compound & case & theory & remark & segregation energy at the most stable site, relative to the most stable site in bulk Ru (negative = bound) [eV] \\
\hline
C guest atoms at the symmetric (202̄1)[12̄10] tilt boundary of hcp Ru & areal solute density 1.39 atoms/nm² & r2SCAN & this method missed its lab check & -1.26 \\